Calculated properties

## cobalt distannide (CoSn2) (I4/mcm), point defect Ta_Sn, 1/16 substitution
TM results
DOS within ~0.4 eV of EF: 0.544 states/eV per atom

## Ge15C (P1), neutral point defect V_Ge (site 2 of 15), periodic cell with 32 atoms
HISS results
DOS within ~0.4 eV of EF: 0.136 states/eV per atom

## Sr2Zn2GeSn (P-6m2)
r2SCAN results
DOS within ~0.4 eV of EF: 0.257 states/eV per atom

## Hf4SnC2Se (P-6m2), point defect Br_Se, 1/4 substitution
r2SCAN+SOC results
DOS within ~0.4 eV of EF: 0.287 states/eV per atom